Crystal	Symmetry	System	Functional	Remark	Result
Ni3Al	Pm-3m	randomly placed Ni vacancies, 5.8 per 100 lattice sites, or 8% of the Ni sites, begun with parallel moments	LDA on PBEsol geometries	any ferromagnetism of this host is weak, and may not be real	DOS at EF 1.2 states/(eV atom)
NaCl-type ZrP	-	-	r2SCAN + Boltzmann transport	this method missed its lab check	electron-phonon resistivity ρe-ph at T = 295 K 27.7 uOhm cm; electron-phonon resistivity ρe-ph at T = 373 K 35.4 uOhm cm
elementary step TiCl4* + H* → TiCl3* + HCl* on Si/Ti-terminated Ti5Si3(0001)	-	-	rev-vdW-DF2	this method missed its lab check; the program warned about an electronic state; a much lower path may exist; the path's real top is probably higher; only an estimate, as no saddle converged	energy barrier measured from the isolated adsorbed reactants 2.53 eV
a-InGaZnO4 with 6.9 surface OH sites per nm²	-	band of the torsion of CH3 bonded to C (2 modes per cell) at the reacting site before the step O-H* + O-SiH2(NHtBu)* → (O)2SiH2* + tBuNH2 (earlier: SiH2(NHtBu)2 binds at O-H and loses NHtBu as tBuNH2), 1.2 nm² cell	r2SCAN+rVV10	such values missed their lab check in r2SCAN+rVV10; one small patch, and a learned potential made the glass	harmonic vibrational frequency of the band's lowest mode 304 cm-1; highest harmonic normal-mode frequency within the band 314 cm-1
β-phase ZrF4(100)	-	ligand transfer F* + SiCl3(CH3) → Cl* + SiFCl2(CH3), which hands Cl to a top Zr atom (originally bonded to 6 F), 1.54 nm² cell	HSE06-D3(BJ)//r2SCAN+rVV10	r2SCAN+rVV10 missed its lab check on barriers	barrier height measured from the adsorbed state 0.88 eV; transition-state energy relative to the separated reactants 0.20 eV; Ea,rev (from the adsorbed products) 0.93 eV; overall activation energy with desorption included, taken as the largest climb from any state to a later one 0.88 eV
elementary step SiH3CH3* → SiH2CH3* + H* on the Co/Si-terminated CoSi(100) surface precovered by 1.3 iPr-amd nm⁻²	-	1.56 nm² cell, iPr-amd: N,N'-diisopropylacetamidinate	rev-vdW-DF2	this method missed its lab check on clean surfaces' barriers; it may split as it lands	reaction barrier measured from the adsorbed reactant 0.19 eV
a Si dangling bond (backed by three O) near the interface of SiO2 on Si0.75Ge0.25(110) strained to Si	-	4.3 Å into the amorphous SiO2 from interface 2, total charge 0, reaction: Si-H + NH3 → Si-NH2 + H2	RPBE	one path at one site in one model; an end point may not be fully relaxed; may include a change elsewhere in the stack; the path dips below its start; the path dips below its end; the reactants have a lower arrangement; not checked against measurements	total-energy change from initial to final state -0.54 eV
dimerized Si(100)-(2×1) slab with one Si–OH and one Si–H bond per dimer (all Si–OH on the same side of the row)	-	band of the Si-O stretch of O bonded to Hf and Si (mixed with the symmetric Hf-O stretch of O bonded to Hf and Si; the higher in wavenumber of 2 such; one mode per cell) at the reacting site after the step O-H* + O-HfCl3* → (O)2HfCl2* + HCl (earlier: HfCl4 binds at O-H and loses Cl as HCl), 1.2 nm² cell	r2SCAN+rVV10	not checked against measurements; the product may have lower forms	IIR per cell (E ⊥ surface) 300 km/mol
amorphous indium gallium oxide with an atomic In:Ga ratio of 1:5	-	Ga atom (bonded to 5 O; 2.70 Å from the defect) at interstitial H (charge +1; as a hydroxyl; nearest metals Ga at 2.3 Å, Ga at 2.5 Å, Ga at 2.5 Å, Ga at 2.7 Å and Ga at 3.2 Å)	LAK on r2SCAN geometries	such values missed their lab check; a learned potential made the glass	nuclear quadrupole coupling constant C_Q of ⁷¹Ga -14.3 MHz
β-Si3N4(0001) surface with 6.0 NH2 groups and 6.0 NH groups per nm²	-	etch step (*N)Si(OH)3 + H2O(g) + H2O(g) → *NH + H2O(g) + Si(OH)4(g) (H2O breaking the last Si-N back bond, with a second H2O as the proton's relay; once the site has reacted with 2 H2O), 1.50 nm² cell	HSE06-D3(BJ)//r2SCAN+rVV10 with a CCSD(T) cluster correction	r2SCAN+rVV10 missed its lab check on barriers	barrier height ΔE‡ above the adsorbed pre-reaction complex 1.97 eV; transition-state energy relative to the separated reactants 0.86 eV; reverse barrier height measured from the adsorbed product state 2.32 eV
additional B atom in a-Ti37Al27C36	-	in one cell, at the most stable site, with nearby atoms C 1.53, C 1.68, Ti 2.23, Ti 2.32, Ti 2.38, Ti 2.40, Ti 2.41, Ti 2.54, Ti 2.66 Å away, without zero-point energy	DFT (r2SCAN)	not checked against measurements; a most stable site has a host atom moved to another place, and a lower one may have been missed; a learned potential made the glass	dissolution energy at the most stable site, per atom, with α-rhombohedral B as reference -0.86 eV
a free-standing (100) film of 8 cation layers cut from anatase (I41/amd) TiO2	-	2×1 cell, with 2 × (3 O replaced by 2 N) on each face per 72 Å² cell	r2SCAN+rVV10	not checked against measurements	layer-averaged bond length for cation layer 1 (layer 1 outermost, both faces averaged) 1.874 angstrom; layer-averaged bond length for cation layer 2 (layer 1 outermost, both faces averaged) 1.926 angstrom; layer-averaged bond length for cation layer 3 (layer 1 outermost, both faces averaged) 1.959 angstrom; layer-averaged bond length for cation layer 4 (layer 1 outermost, both faces averaged) 1.943 angstrom